Calculated properties

crystal	symmetry	system	method	remark	result
Ir	Fm-3m	Ti-O pair (Ti on Ir's site and O off-centre on a vacant Ir site), 108-site supercell	r²SCAN	this method missed its lab check on indium's pairs in Cu and Ag; may include binding to the vacancy beside O; the interaction reaches far, so further shells and periodic images may matter	E_bind for the most energetically favourable geometry found (positive if bound) 0.824 eV
amorphous oxide with a metal composition of In:Ga:Zn = 5:1:6	-	O atom (neighbours Zn at 1.89 Å (which has 3 O), Zn at 2.03 Å (4 O), Zn at 2.05 Å (4 O), In at 2.08 Å (5 O); 3.24 Å from the defect) at an O vacancy (charge +1; the missing O was bonded to 1 In, 1 Ga and 2 Zn; nearest metals Zn at 1.8 Å, Zn at 1.8 Å, In at 2.6 Å, Ga at 2.9 Å and Zn at 3.5 Å)	r²SCAN	a learned potential made the glass; it may ionize in a larger cell; this form is never the stable one in HSE06	spin-up minus spin-down s-electron count in the atomic PAW sphere 0.004 electrons; spin-up minus spin-down p occupancy of the atom's PAW sphere 0.027 electrons
an O vacancy in amorphous In-Zn oxide (In:Zn = 1:5)	-	150-atom sample no. 6	r²SCAN	a learned potential made the glass; not checked against measurements	activation energy for long-range migration out of the deepest trap site, charge +2 1.00 eV
Mo(C2H5)F4* → MoF4* + C2H5* on Mo(110)	-	-	optB88-vdW//rev-vdW-DF2	this method puts whole depositions too far uphill	energy change of the surface reaction, each species adsorbed on its own -0.72 eV
OH-covered β-Ga2O3(010) (terminal hydroxyl density 5.8 nm⁻², bridging hydroxyl density 5.8 nm⁻²)	-	C atom (in C3H9Si; bonded to 3 H and Si; one of 3 alike) of the adsorbed product of the step O-H* + SiMe3(NMe2) → O-SiMe3* + HNMe2, adsorption density 0.73 nm⁻²	r2SCAN ΔSCF on r2SCAN+rVV10 geometries	its lab check passed, but had no case like this; the product may have lower forms	C 1s core-level binding energy (CLBE, from the surface's pre-adsorption vacuum level, aligned to one measured peak) 288.86 eV
IrAl	Pm-3m, #221	N interstitial defect (N_i), minimum-energy nitrogen site excluding zero-point vibrations, neighbors: 4 Al, 2 Ir	r²SCAN	the real crystal is probably full of vacancies, unlike this ideal one	Bader charge on N -1.79 e; V_Bader(N) 10.0 Å3
amorphous Si3N4 with 4.3 NH2 and 4.3 NH per nm²	-	reaction N-H* + SiMe2(tBu)(NMe2) → N-SiMe2(tBu)* + HNMe2 (SiMe2(tBu)(NMe2) = (tert-butyl)(dimethylamino)dimethylsilane), 1.16 nm² cell, gas at 10 Pa	transition-state theory on optB88-vdW//r2SCAN+rVV10	r2SCAN+rVV10 missed its lab check on sticking probabilities; its edge-sharing tetrahedra may be unusually reactive; one patch of a glass that a learned potential made; the slab has a lower form	Arrhenius activation energy of the reaction from the adsorbed state at 250 °C 1.56 eV; log10[k(250 °C)/s⁻¹] for the adsorbed precursor state reacting -3.9; log10 of the rate constant of the reverse reaction in s⁻¹ at 250 °C -5.6; log10 of the reactive sticking probability at 250 °C -15.2
(0001) surface of wurtzite CoO bearing 5.7 bridging OH groups per square nanometre, representing cobalt native oxide	-	reaction Ru(EtCp)2 → C14H17Ru* + H* (by C-H scission, and then H2O leaves to the gas; Ru(EtCp)2 = bis(ethylcyclopentadienyl)ruthenium) at a full inhibitor layer of aniline (bound by aniline + OH* → C6H6N* + H2O; 3.6 per nm²), less one molecule per cell,, A = 1.40 nm², P = 10 Pa	transition-state theory on optB88-vdW//r2SCAN+rVV10	not checked against measurements; an unconfirmed saddle; other bonds change too; the reference layer relaxed to a lower form; this method nearly closes the oxide's gap; with estimated vibrations	log10 of the rate constant of the reverse reaction in s⁻¹ at 250 °C 10.0
gas-phase abstraction Ru(PhEt)(chd) + H → Ru(cyclo[CH2CHCHCHCHCH])(PhEt) + H2	-	PhEt: ethylbenzene, chd: 1,3-cyclohexadiene	ωB97X-D3(BJ)	-	net atomic charge of Ru in the first product by Hirshfeld partitioning 0.29 e; d(H–H) of the new bond in the second product 0.76 Å; H–H Mayer bond order (newly formed bond, second product) 1.00
bare Si(001) slab with the (2×1) reconstruction	-	band of the Si-Sn stretch of SnH3 bonded to Si (mixed with the motion of the slab's own bonds; one mode per cell) at the reacting site after the step SnH4(g) → SnH3* + H* (at the two atoms of one dimer (bare Si and bare Si)), 2.4 nm² per periodic cell	GGA-PBEsol	the product may have lower forms; less sure, as it couples to atoms that were held	harmonic frequency 370 1/cm
α-cristobalite SiO2(101) with 4.9 single silanols per nm²	-	band of the Hf-Cl stretch of Cl bonded to Hf (one mode per cell) at the reacting site after the step O-HfCl3* + NH3 → O-HfCl2(NH2)* + HCl (earlier: HfCl4 binds at O-H and loses Cl as HCl), 1.6 nm² cell	rev-vdW-DF2	not checked against measurements; the product may have lower forms; less sure, as it couples to atoms that were held	out-of-plane IR intensity per cell 32 km/mol
m-ZrO2 (110) slab in vacuum (P21/c, 8 cation layers)	-	ε_∥ = -1.5% (biaxial), no surface passivation	r2SCAN+rVV10	this method missed its lab check	percent change in the distance between cation planes 1 and 2 with respect to the bulk (counting inward from each surface and averaging the two) -15.6 %; percent change in the distance between cation planes 2 and 3 with respect to the bulk (counting inward from each surface and averaging the two) 7.6 %; percent change in the distance between cation planes 3 and 4 with respect to the bulk (counting inward from each surface and averaging the two) -5.1 %; percent change in the distance between cation planes 4 and 5 with respect to the bulk (counting inward from each surface and averaging the two) 3.3 %
polar orthorhombic (Pca21) HfO2 with Al on 6.25% of the cation sites and Nb on 6.25% of the cation sites	-	(001) film at -2% biaxial strain, one quasi-random Hf28Al2Nb2O64 cell, single domain, axis 1 the long one and 3 along the polarization as counted from fluorite	r²SCAN	not checked against measurements	elastic modulus C11 434 GPa; elastic modulus C22 412 GPa; elastic modulus C33 423 GPa; elastic modulus C23 152 GPa; elastic modulus C13 126 GPa; elastic modulus C12 182 GPa
Si–Ge bond cleavage in Si(GeH3)2(OH)-GeH3 (a cluster model of SiGe) by F⁻ in aqueous solution	-	3 additional explicit water molecules, 1 M etchant, associative mechanism	PBE0-D3(BJ)/SMD//B3LYP-D4	this method missed its lab check	ΔG of the reactant complex vs. separated reactants (25 °C) 17.7 kJ/mol; first transition-state free energy referenced to the reactants at infinite separation (silicon–fluorine bond formation, 25 °C) 53.8 kJ/mol; Gibbs free energy of the first intermediate (adduct) relative to the separated reactants at 25 °C 38.0 kJ/mol; ΔG(IM2) relative to isolated reactants (bond cleaved, new group on central atom, T = 25 °C) 48.9 kJ/mol; ΔG‡ for H transfer via TS3 measured from the separated reactants at 25 °C 45.7 kJ/mol; ΔG of the product complex vs. separated reactants (25 °C) -24.3 kJ/mol
otherwise clean GaN(11-20)	-	reaction H2O(g) + CH3* → OH* + CH4(g) (exchange with a surface group; the molecule's H atom bonds to the surface group's C atom, and the rest of the molecule stays on the surface) at a surface Ga atom, a neighbouring N bears H, 1.14 nm² cell	HSE06-D3(BJ)//r2SCAN+rVV10	not checked against measurements; the saddle covers only part of the step	activation energy E_a measured from the adsorbed state 1.39 eV; E_TS relative to the separated reactants -0.13 eV; overall E_a (max. rise from any state to a later state, incl. desorption) 1.47 eV
regular aluminum-oxygen bond near the interface of amorphous ZrO2 on amorphous Al2O3	-	1.0 Å into the amorphous Al2O3 from interface 1, total charge 0, reaction: Al-O + H2 → Al-H + H-O	HISS	one path at one site in one model; not checked against measurements	relative energy of the initial state (zero: separated neutral site and H2 gas molecule) 1.90 eV; transition-state energy relative to the isolated neutral site and gas-phase H2 2.13 eV; ΔE_FS vs. neutral site + H2(g) 1.78 eV